Calculated properties

With r2SCAN+rVV10, we obtain for monoclinic PtICl₃ (space group C2/m) a Pt 5d PDOS per atom integrated over occupied states of 8.2, a VBM-referenced center of mass of the occupied Pt 5d partial DOS of -3.97 eV, an I 5p PDOS per atom integrated over occupied states of 4.7, a VBM-referenced center of mass of the occupied I 5p partial DOS of -2.82 eV, a Cl 3p PDOS per atom integrated over occupied states of 5.4 and a VBM-referenced center of mass of the occupied Cl 3p partial DOS of -2.50 eV.
Calculations on triclinic Cu₂Fe₃VP₆O₂₄ (space group P1) with r2SCAN+U yield a Cu 3d PDOS per atom integrated over occupied states of 9.2, a VBM-referenced center of mass of the occupied Cu 3d partial DOS of -3.64 eV, a Fe 3d PDOS per atom integrated over occupied states of 5.6, a VBM-referenced center of mass of the occupied Fe 3d partial DOS of -5.70 eV, a V 3d PDOS per atom integrated over occupied states of 2.8 and a VBM-referenced center of mass of the occupied V 3d partial DOS of -4.52 eV.
Calculations on orthorhombic CuBa₂Sb₃ (space group Fmmm) with r2SCAN+rVV10 yield a Sb 5p PDOS per atom integrated over occupied states of 4.1 and an occupied Sb 5p band center relative to the Fermi level of -2.45 eV.
Calculations on Sr4Cu3Mn2O4Se4 (space group C222) with r2SCAN meta-GGA yield a Se 4p PDOS per atom integrated over occupied states of 5.2 and an occupied Se 4p band center relative to the Fermi level of -3.37 eV.
Calculations on orthorhombic InAgHf₄ (space group Cmmm) with r2SCAN meta-GGA yield an In 5p PDOS per atom integrated over occupied states of 2.6 and an occupied In 5p band center relative to the Fermi level of -2.67 eV.
Calculations on monoclinic GaPd₃Ba (space group Cm) with r2SCAN meta-GGA yield a Ba 5p PDOS per atom integrated over occupied states of 5.9, an occupied Ba 5p band center relative to the Fermi level of -13.52 eV, a Pd 4d PDOS per atom integrated over occupied states of 9.4, an occupied Pd 4d band center relative to the Fermi level of -2.86 eV, a Ga 4s PDOS per atom integrated over occupied states of 1.2 and an occupied Ga 4s band center relative to the Fermi level of -6.84 eV.
With r2SCAN meta-GGA, we obtain for HgPd3O6 (space group Cmmm) a Hg 5d PDOS per atom integrated over occupied states of 9.9, a VBM-referenced center of mass of the occupied Hg 5d partial DOS of -5.77 eV, a Pd 4d PDOS per atom integrated over occupied states of 8.1, a VBM-referenced center of mass of the occupied Pd 4d partial DOS of -3.99 eV, an O 2p PDOS per atom integrated over occupied states of 4.9 and a VBM-referenced center of mass of the occupied O 2p partial DOS of -4.36 eV.
With r2SCAN meta-GGA, we obtain for tripod kagome Mg₂Gd₃Sb₃O₁₄ a Sb 5p PDOS per atom integrated over occupied states of 1.1, a VBM-referenced center of mass of the occupied Sb 5p partial DOS of -4.68 eV, an O 2p PDOS per atom integrated over occupied states of 5.1 and a VBM-referenced center of mass of the occupied O 2p partial DOS of -2.18 eV.